- In2AlGa3As6 (space group P1): PBEsol atomic volume 24 A^3/atom
- GeSi5N8 (space group F-43m), -1.6% uniaxial strain along [111]: r2SCAN unit cell dimension a 7.775 angstrom, ρ 4.596 g/cc, average nearest-neighbor distance ⟨d$_{NN}$⟩ 1.821 angstrom, shortest Ge–neighbor distance in the first coordination shell 1.823 angstrom, longest center-to-vertex distance in the Ge coordination polyhedron 1.840 angstrom, average strain perpendicular to the loading direction 0.171 %
- Cs$_2$GeP$_2$ (space group Ibam, no. 72), (100) in-plane biaxial strain of -2.4%: PBEsol frequency of the lowest Γ-point optical mode (negative values denote imaginary frequencies) 41.82 cm-1
- BNZr$_3$ (space group R32, no. 155): SevenNet-0 (machine-learned potential) K$_0$ 146 GPa